DFT results

* formation of PtH(CH3)(PF3)3 from Pt(PF3)3 and CH4 by gas-phase oxidative addition: ωB97X-D3(BJ) q_Hirshfeld(Pt) in the first reactant -0.03 e, second reactant's reacting C–H bond length 1.10 Å, C–H Mayer bond order in the second reactant (reacting bond) 1.00, Hirshfeld partial charge on the C atom of the second reactant -0.17 e